First-principles data

Calculations on substitutional C on the Si sublattice at the Σ5 (210)/[001] STGB in fluorite NiSi₂ (Si substitutional site, 1.1 Å off the boundary plane, 1 solute/1.30 nm²) with r2SCAN (remark: not checked against measurements; the solute relaxes over 1 Å off that site) yield a segregation energy from its most stable form, off the lattice sites beside an empty Si site, in bulk NiSi2 (negative if bound) of -1.42 eV.